PBE run on H2NbSc (Pmmm, No. 47), +3.6% biaxial (100) strain at constant perpendicular cell length finished: frequency of the lowest Γ-point optical mode (negative values denote imaginary frequencies) = 138.0 1/cm
CHGNet 0.3.0 (machine-learned potential) run on Mn2Ta (P6_3/mmc, No. 194), +1.6% biaxial (0001) strain at constant perpendicular cell length finished: frequency of the lowest Γ-point optical mode (negative values denote imaginary frequencies) = 21.71 1/cm
PBE run on lithium indium oxide (P6_3/mmc, No. 194) finished: frequency of the lowest Γ-point optical mode (negative values denote imaginary frequencies) = -94.08 1/cm
SevenNet-l3i5+D3(BJ) (machine-learned potential) run on BST50 (Amm2, No. 38), +2.4% equibiaxial strain in (001) finished: frequency of the lowest Γ-point optical mode (negative values denote imaginary frequencies) = -200.3 1/cm